First-principles data

formula & symmetry & system & method & atomic volume [A^3/atom] \\
\hline
CsGeFI2 & Pm & - & optB88-vdW & 35.6 \\
MgZnO2 & P3m1 & - & DFT (r2SCAN) & 9.5 \\
AgMnRhO4 & Imma & - & PBE+U & 12.4 \\
ZnCd3O4 & P-43m & +1.5% uniaxial strain parallel to [001] & DFT (PBE) & 15.8 \\